We ran r2SCAN on a neutral Sn-site vacancy (V<sub>Sn</sub>) (site 1 of 2) in tin bismuth telluride Sn<sub>4</sub>BiTe<sub>5</sub> [R-3m] (relative to the pure elements, supercell of 30 atoms) and found that its defect formation energy is -0.95 eV.
When the iridium sulfide Ir<sub>2</sub>S<sub>3</sub> [Pbcn] is calculated with HSE06, the calculated widest gap near the Fermi level is 1.838 eV and the calculated gap between filled and empty levels is 1.838 eV.
We ran LDA on the (11-20) face of strontium tantalum oxide SrTa<sub>2</sub>O<sub>6</sub> [P-31m] (10.6 Å thick layer) and found that its calculated smallest direct gap is 4.193 eV. Experimentally, bulk SrTa2O6 (orthorhombic, Pnma) has a band gap of 4.4 eV.
We ran r2SCAN+D3(BJ)-ATM on the (11-20) face of titanium aluminum carbide Ti<sub>2</sub>AlC [R3m] (7.6 Å thick layer) and found that its surface energy is 2.76 J/m².